Calculations on KRbFBr [Pmmm] (at 1 GPa) with DFT-PBEsol yield a longest distance from K to its first shell of neighbours of 3.744 Å and a change in volume of -4.442 %.
With DFT-PBE, we obtain for KMnS2 [No. 15] (-0.8% uniaxial deformation along [100]) a longest distance from K to its first shell of neighbours of 3.527 Å and a mean transverse strain of 0.211 %.
Calculations on As2K2Ni [No. 63] (ε_biax = -2.4% in the (100) plane) with DFT (LDA) yield a longest distance from K to its first shell of neighbours of 3.774 Å and a strain normal to the (100) plane of 2.397 %.
With DFT-PBEsol, we obtain for K2CoTiO4 [Pmm2] (at 12 GPa) a longest distance from K to its first shell of neighbours of 2.922 Å and a change in volume of -9.162 %.
Calculations on HgK [No. 2] (ε_biax = -1.5% in the (001) plane) with DFT-PBEsol yield a longest distance from K to its first shell of neighbours of 4.255 Å and a strain normal to the (001) plane of 1.350 %.
Calculations on K4O5Sb2 [No. 38] (-1.2% uniaxial deformation along [001]) with DFT-PBE yield a longest distance from K to its first shell of neighbours of 2.938 Å and a mean transverse strain of 0.215 %.
Calculations on K2O6TaV [No. 38] (ε_biax = -0.75% in the (001) plane) with DFT-PBEsol yield a longest distance from K to its first shell of neighbours of 2.844 Å and a strain normal to the (001) plane of 0.537 %.